Computed values

According to r2SCAN on HSE06 geometries, a Mn_Zn center in ZnO (zinc oxide) (charge 0, spin 5/2, about C3v symmetry, nucleus: Zn with 4 O at 1.97 to 1.98 Å, 3.22 Å from the atom with the most spin, mean of 3 alike) (remark: the isotropic part lacks core polarization) has a ⁶⁷Zn Fermi contact parameter a of 0.69 MHz and an axial hyperfine parameter b(⁶⁷Zn) (where A∥ = a + 2b) of 0.12 MHz.